{"formula": "tetragonal MgZrN2", "sg": "I41/amd", "case": "gap: HSE06, wavelength: 589, thickness: 500", "xc": "r²SCAN with spin-orbit coupling, by independent particles and with the shift to HSE06's gap, where absorption reaches 1 per μm", "remark": "1.02 eV above the gap", "photon energy at which the absorption coefficient reaches 1 μm⁻¹ with spin-orbit coupling [eV]": 2.57}
{"formula": "BiSb3S6", "sg": "P21/m", "case": "gap: HSE06, wavelength: 589, thickness: 500", "xc": "r²SCAN with spin-orbit coupling, by independent particles and with the shift to HSE06's gap, where absorption reaches 1 per μm", "remark": "by direct transitions alone, 0.26 eV above the indirect gap", "photon energy at which the absorption coefficient reaches 1 μm⁻¹ with spin-orbit coupling [eV]": 1.53}
{"formula": "pucherite (bismuth vanadate)", "case": "gap: HSE06, wavelength: 589, thickness: 500", "xc": "r²SCAN with spin-orbit coupling, by independent particles and with the shift to HSE06's gap, where absorption reaches 1 per μm", "photon energy at which the absorption coefficient reaches 1 μm⁻¹ with spin-orbit coupling [eV]": 3.57}
{"formula": "trigonal Ba8Bi15PO48", "sg": "P312", "case": "gap: HSE06, wavelength: 589, thickness: 500", "xc": "r²SCAN with spin-orbit coupling, by independent particles and with the shift to HSE06's gap, where absorption reaches 1 per μm", "remark": "0.81 eV above the gap", "photon energy at which the absorption coefficient reaches 1 μm⁻¹ with spin-orbit coupling [eV]": 3.15}
{"formula": "monoclinic CaTe2O5", "sg": "P21/c", "case": "gap: HSE06, wavelength: 589, thickness: 500", "xc": "r²SCAN with spin-orbit coupling, by independent particles and with the shift to HSE06's gap, where absorption reaches 1 per μm", "remark": "by direct transitions alone, 0.18 eV above the indirect gap", "photon energy at which the absorption coefficient reaches 1 μm⁻¹ with spin-orbit coupling [eV]": 4.77}